First-principles data

O vacancy near the amorphous HfO₂/amorphous InGaZn₄O₇ interface, layer: amorphous HfO₂, distance from interface 1: 1.0 Å, bonded atoms: 2 Hf + 1 Zn by r²SCAN (remark: one site in one model; shallow levels aren't counted; the defect moves or rebonds away from this site; a lower structure may be missing) → stable charge across the gap of amorphous InGaZn4O7 2 e
V_O with added F near the a-Al₂O₃/a-InGaZn₄O₇ interface, z = 0.7 Å into amorphous Al₂O₃, with z = 0 at interface 1 by HSE (remark: one site in one model; shallow levels aren't counted) → stable charge across the gap of amorphous InGaZn4O7 1 e